Computed values

| compound | case | method | remark | quadrupole coupling C_Q of ¹⁷O [MHz] |
|---|---|---|---|---|
| amorphous InGaZnO4 quenched at 3 K/ps | O atom (bonded to 2 In, 1 Ga and 1 Zn at 1.95 to 2.37 Å), defect-free, melt-quenched sample 1 | r²SCAN with semicore states | such values missed their lab check; a learned potential made the glass | 1.51 |